| Crystal | Case | Theory | Remark | Result |
|---|---|---|---|---|
| glassy InGaZnO4 | O atom (bonded to 3 Ga; 3.88 Å from the defect) at an O vacancy (charge +2; the missing O was bonded to 1 In and 2 Zn; nearest metals In at 2.2 Å, Zn at 2.4 Å, Zn at 2.5 Å, Ga at 2.7 Å and Ga at 2.8 Å) | r2SCAN | such values missed their lab check; a learned potential made the glass | ¹⁷O quadrupolar coupling constant C_Q 5.29 MHz; η (EFG) 0.30 |
| amorphous oxide with a metal composition of In:Ga:Zn = 1:1:4 | O atom (bonded to 1 In and 2 Zn; 3.74 Å from the defect) at an O vacancy holding two H (charge +2; as one H on metal and a hydroxyl; the missing O was bonded to 1 In and 3 Zn; nearest metals Zn at 1.9 Å, Zn at 2.0 Å, Zn at 2.4 Å, In at 2.6 Å and Ga at 3.1 Å) | LAK on r²SCAN geometries | such values missed their lab check; a learned potential made the glass | ¹⁷O quadrupolar coupling constant C_Q 4.94 MHz |
| amorphous oxide with a metal composition of In:Ga:Zn = 1:2:1 | O atom (bonded to 1 In and 2 Ga; 1.59 Å from the defect) at interstitial H (charge -1; as a hydroxyl; nearest metals Ga at 2.5 Å, Ga at 2.6 Å, Ga at 2.6 Å, In at 2.7 Å and Ga at 3.4 Å) | r2SCAN | such values missed their lab check; a learned potential made the glass; metals trap two of the electrons, and in HSE06 such forms are almost never as stable as charge +1; includes a lasting rearrangement of the glass | ¹⁷O quadrupolar coupling constant C_Q 3.35 MHz; η (EFG) 0.86 |
| amorphous oxide with a metal composition of In:Ga:Zn = 2:1:1 | O atom (bonded to 4 In; 3.76 Å from the defect) at interstitial H (charge +1; as a hydroxyl; nearest metals Zn at 2.5 Å, In at 2.7 Å, In at 2.8 Å, In at 3.2 Å and In at 3.2 Å) | LAK on r²SCAN geometries | such values missed their lab check; a learned potential made the glass | ¹⁷O quadrupolar coupling constant C_Q 3.37 MHz |
| amorphous Ga-Zn oxide (Ga:Zn = 5:1) | O atom (bonded to 2 Ga and 1 Zn; 3.75 Å from the defect) at interstitial H (charge +1; as a hydroxyl; nearest metals Ga at 2.4 Å, Zn at 2.4 Å, Ga at 2.6 Å, Ga at 3.1 Å and Ga at 3.2 Å) | HSE06 on r²SCAN geometries | such values missed their lab check; a learned potential made the glass | ¹⁷O quadrupolar coupling constant C_Q 5.54 MHz |
| amorphous oxide with a metal composition of In:Ga:Zn = 2:1:2 | O atom (bonded to 3 In and 1 Ga; 3.77 Å from the defect) at an O vacancy holding two H (charge +2; as one H on metal and a hydroxyl; the missing O was bonded to 3 In and 1 Ga; nearest metals Ga at 1.8 Å, In at 2.3 Å, In at 2.5 Å, In at 2.5 Å and Ga at 3.6 Å) | HSE06 on r²SCAN geometries | such values missed their lab check; a learned potential made the glass; the sign means little, as η is near 1 | ¹⁷O quadrupolar coupling constant C_Q -2.58 MHz |
| amorphous In-Ga-Zn oxide (In:Ga:Zn = 3:1:1) | O atom (bonded to 2 In and 2 Zn at 1.98 to 2.46 Å), defect-free, quenched sample 1 | HSE06 on r²SCAN geometries | such values missed their lab check; a learned potential made the glass | ¹⁷O quadrupolar coupling constant C_Q -3.30 MHz |
| glassy In2O3 | O atom (bonded to 4 In at 2.10 to 2.39 Å), defect-free, quenched sample 3 | r²SCAN with semicore states | such values missed their lab check; a learned potential made the glass | ¹⁷O quadrupolar coupling constant C_Q 2.76 MHz |
| indium gallium oxide (amorphous, 3 In per 1 Ga) | O atom (bonded to 2 In and 1 Ga; 3.73 Å from the defect) at interstitial H (charge -1; as H on metal; nearest metals In at 1.8 Å, In at 1.9 Å, Ga at 2.8 Å, Ga at 3.0 Å and Ga at 3.7 Å) | r2SCAN | such values missed their lab check; a learned potential made the glass; usually not the lowest form at this charge | ¹⁷O quadrupolar coupling constant C_Q 5.72 MHz; η (EFG) 0.06 |
| amorphous oxide with a metal composition of In:Ga:Zn = 1:3:2 | O atom (bonded to 2 Ga and 1 Zn; 3.62 Å from the defect) at interstitial H (charge +1; as a hydroxyl; nearest metals Zn at 2.4 Å, Zn at 2.5 Å, Ga at 2.6 Å, Zn at 2.7 Å and In at 2.7 Å) | HSE06 on r²SCAN geometries | such values missed their lab check; a learned potential made the glass; the sign means little, as η is near 1 | ¹⁷O quadrupolar coupling constant C_Q -2.65 MHz |
| amorphous oxide with a metal composition of In:Ga:Zn = 4:1:1 | O atom (bonded to 3 In and 1 Zn; 3.80 Å from the defect) at an O vacancy holding one H (charge +1; as H on metal; the missing O was bonded to 3 In and 1 Zn; nearest metals Zn at 1.9 Å, In at 2.1 Å, In at 2.2 Å, In at 2.4 Å and In at 3.6 Å) | r2SCAN | such values missed their lab check; a learned potential made the glass | ¹⁷O quadrupolar coupling constant C_Q -2.64 MHz; η (EFG) 0.84 |
| amorphous oxide with a metal composition of In:Ga:Zn = 4:2:3 | O atom (bonded to 1 In, 1 Ga and 2 Zn at 1.88 to 2.34 Å), defect-free, quenched sample 3 | HSE06 on r²SCAN geometries | such values missed their lab check; a learned potential made the glass | ¹⁷O quadrupolar coupling constant C_Q -1.36 MHz |
| amorphous In-Ga-Zn oxide (In:Ga:Zn = 5:1:6) | O atom (bonded to 2 In and 1 Zn; to 2 In, 1 Ga and 1 Zn without the defect; 1.78 Å from the defect) at an O vacancy (charge +2; the missing O was bonded to 2 In and 2 Zn; nearest metals Zn at 1.9 Å, In at 2.2 Å, In at 2.3 Å, Zn at 2.6 Å and Ga at 3.2 Å) | HSE06 on r²SCAN geometries | such values missed their lab check; a learned potential made the glass | ¹⁷O quadrupolar coupling constant C_Q 5.33 MHz |
| amorphous oxide with a metal composition of In:Ga:Zn = 1:1:2 | O atom (bonded to 2 In and 2 Zn at 1.95 to 2.27 Å), defect-free, quenched sample 4 | HSE06 on r²SCAN geometries | such values missed their lab check; a learned potential made the glass | ¹⁷O quadrupolar coupling constant C_Q 2.70 MHz |
| amorphous oxide with a metal composition of In:Ga:Zn = 2:2:1 | O atom (bonded to 2 In, 1 Ga and 1 Zn at 1.90 to 2.19 Å), defect-free, quenched sample 5 | r2SCAN | such values missed their lab check; a learned potential made the glass | ¹⁷O quadrupolar coupling constant C_Q 1.78 MHz; η (EFG) 0.74 |
| amorphous Ga2O3 | O atom (bonded to 3 Ga at 1.84 to 1.89 Å), defect-free, quenched sample 3 | LAK on r²SCAN geometries | such values missed their lab check; a learned potential made the glass | ¹⁷O quadrupolar coupling constant C_Q 4.57 MHz |
| indium gallium oxide (amorphous, 1 In per 5 Ga) | O atom (bonded to 3 Ga; 2.81 Å from the defect) at interstitial H (charge -1; as H on metal; nearest metals Ga at 1.5 Å, Ga at 2.5 Å, In at 2.5 Å, Ga at 3.0 Å and Ga at 3.2 Å) | LAK on r²SCAN geometries | such values missed their lab check; a learned potential made the glass; usually not the lowest form at this charge; includes a lasting rearrangement of the glass | ¹⁷O quadrupolar coupling constant C_Q 5.78 MHz |
| amorphous In-Ga-Zn oxide (In:Ga:Zn = 1:4:1) | O atom (bonded to 2 Ga and 1 Zn; 3.18 Å from the defect) at an O vacancy (charge 0; the missing O was bonded to 3 Ga; nearest metals Ga at 1.6 Å, Ga at 1.7 Å, Ga at 2.4 Å, Ga at 2.8 Å and Ga at 3.2 Å) | HSE06 on r²SCAN geometries | such values missed their lab check; a learned potential made the glass | ¹⁷O quadrupolar coupling constant C_Q 4.99 MHz |
| indium zinc oxide (amorphous, 1 In per 2 Zn) | O atom (bonded to 3 Zn; 3.64 Å from the defect) at an O vacancy (charge 0; the missing O was bonded to 2 In and 2 Zn; nearest metals In at 1.5 Å, Zn at 1.9 Å, In at 2.6 Å, Zn at 3.0 Å and Zn at 3.0 Å) | r2SCAN | such values missed their lab check; a learned potential made the glass | ¹⁷O quadrupolar coupling constant C_Q 4.62 MHz; η (EFG) 0.35 |
| gallium zinc oxide (amorphous, 1 Ga per 5 Zn) | O atom (bonded to 4 Zn; 3.62 Å from the defect) at an O vacancy holding two H (charge +2; as one H on metal and a hydroxyl; the missing O was bonded to 2 Ga and 1 Zn; nearest metals Ga at 1.4 Å, Zn at 1.9 Å, Ga at 2.3 Å, Zn at 3.6 Å and Zn at 3.6 Å) | HSE06 on r²SCAN geometries | such values missed their lab check; a learned potential made the glass; includes a lasting rearrangement of the glass | ¹⁷O quadrupolar coupling constant C_Q 1.78 MHz |
| indium gallium oxide (amorphous, 1 In per 1 Ga) | O atom (bonded to 3 In and 1 Ga; 3.58 Å from the defect) at an O vacancy (charge 0; the missing O was bonded to 4 In; nearest metals In at 1.7 Å, In at 2.1 Å, In at 2.5 Å, In at 2.6 Å and Ga at 3.8 Å) | LAK on r²SCAN geometries | such values missed their lab check; a learned potential made the glass; includes a lasting rearrangement of the glass | ¹⁷O quadrupolar coupling constant C_Q 1.21 MHz |
| amorphous oxide with a metal composition of In:Ga:Zn = 1:3:6 | O atom (bonded to 4 Zn at 1.93 to 2.13 Å), defect-free, quenched sample 2 | r²SCAN with semicore states | such values missed their lab check; a learned potential made the glass | ¹⁷O quadrupolar coupling constant C_Q 2.59 MHz |
| indium zinc oxide (amorphous, 2 In per 1 Zn) | O atom (bonded to 3 In; to 4 In without the defect; 3.09 Å from the defect) at an O vacancy holding two H (charge 0; as two H on metals; the missing O was bonded to 4 In; nearest metals In at 2.1 Å, In at 2.2 Å, In at 2.7 Å, In at 3.0 Å and In at 3.5 Å) | HSE06 on r²SCAN geometries | such values missed their lab check; a learned potential made the glass; the structure isn't a minimum in HSE06; the sign means little, as η is near 1 | ¹⁷O quadrupolar coupling constant C_Q 4.12 MHz |
| amorphous oxide with a metal composition of In:Ga:Zn = 3:1:2 | O atom (bonded to 1 Ga and 3 Zn; 3.48 Å from the defect) at interstitial H (charge -1; as a hydroxyl; nearest metals Ga at 2.3 Å, In at 2.7 Å, In at 2.7 Å, Zn at 3.1 Å and In at 3.2 Å) | LAK on r²SCAN geometries | such values missed their lab check; a learned potential made the glass; metals trap two of the electrons, and in HSE06 such forms are almost never as stable as charge +1; includes a lasting rearrangement of the glass; the sign means little, as η is near 1 | ¹⁷O quadrupolar coupling constant C_Q -3.38 MHz |
| amorphous oxide with a metal composition of In:Ga:Zn = 2:1:3 | O atom (bonded to 1 In and 3 Zn; 3.05 Å from the defect) at an O vacancy holding two H (charge 0; as two H on metals; the missing O was bonded to 1 In and 2 Zn; nearest metals Zn at 2.2 Å, In at 2.2 Å, Zn at 2.4 Å, In at 2.9 Å and Zn at 3.2 Å) | LAK on r²SCAN geometries | such values missed their lab check; a learned potential made the glass; the sign means little, as η is near 1 | ¹⁷O quadrupolar coupling constant C_Q -1.63 MHz |
| amorphous In-Zn oxide (In:Zn = 1:3) | O atom (bonded to 2 In and 2 Zn; 3.56 Å from the defect) at an O vacancy (charge 0; the missing O was bonded to 1 In and 3 Zn; nearest metals Zn at 1.7 Å, Zn at 1.8 Å, In at 2.0 Å, Zn at 2.4 Å and In at 3.3 Å) | r2SCAN | such values missed their lab check; a learned potential made the glass | ¹⁷O quadrupolar coupling constant C_Q -1.11 MHz; η (EFG) 0.78 |
| amorphous oxide with a metal composition of In:Ga:Zn = 5:1:3 | O atom (bonded to 3 In and 1 Zn; 3.56 Å from the defect) at an O vacancy holding one H (charge +1; as H on metal; the missing O was bonded to 2 In and 1 Zn; nearest metals In at 2.1 Å, In at 2.1 Å, Zn at 2.2 Å, In at 3.2 Å and Zn at 3.2 Å) | r2SCAN | such values missed their lab check; a learned potential made the glass | ¹⁷O quadrupolar coupling constant C_Q -1.16 MHz; η (EFG) 0.47 |
| indium zinc oxide (amorphous, 1 In per 5 Zn) | O atom (bonded to 4 Zn; 2.96 Å from the defect) at interstitial H (charge -1; as a hydroxyl; nearest metals Zn at 2.4 Å, Zn at 2.4 Å, Zn at 2.6 Å, Zn at 2.8 Å and Zn at 2.9 Å) | HSE06 on r²SCAN geometries | such values missed their lab check; a learned potential made the glass; it may ionize in a larger cell; metals trap two of the electrons, and in HSE06 such forms are almost never as stable as charge +1; includes a lasting rearrangement of the glass; the sign means little, as η is near 1 | ¹⁷O quadrupolar coupling constant C_Q 1.67 MHz |
| indium gallium oxide (amorphous, 2 In per 1 Ga) | O atom (bonded to 3 In and 1 Ga; 2.87 Å from the defect) at an O vacancy (charge +2; the missing O was bonded to 3 In and 1 Ga; nearest metals Ga at 2.1 Å, In at 2.2 Å, In at 2.6 Å, In at 2.6 Å and Ga at 3.3 Å) | LAK on r²SCAN geometries | such values missed their lab check; a learned potential made the glass | ¹⁷O quadrupolar coupling constant C_Q -1.42 MHz |
| amorphous In-Ga-Zn oxide (In:Ga:Zn = 2:3:1) | O atom (bonded to 1 In, 1 Ga and 2 Zn; to 1 In, 1 Ga and 1 Zn without the defect; 2.86 Å from the defect) at interstitial H (charge -1; as a hydroxyl; nearest metals Zn at 2.4 Å, In at 2.5 Å, In at 2.5 Å, In at 2.6 Å and In at 2.9 Å) | LAK on r²SCAN geometries | such values missed their lab check; a learned potential made the glass; metals trap two of the electrons, and in HSE06 such forms are almost never as stable as charge +1; includes a lasting rearrangement of the glass | ¹⁷O quadrupolar coupling constant C_Q -3.40 MHz |